Computed values

With rev-vdW-DF2, we obtain for the reaction Ru(CH2CHCHCH2)(CO)3* → Ru(CO)3* + CH2CHCHCH2* on Ru(0001) (remark: this method puts whole depositions too far uphill) an energy change of the surface reaction, each species adsorbed on its own of -0.12 eV.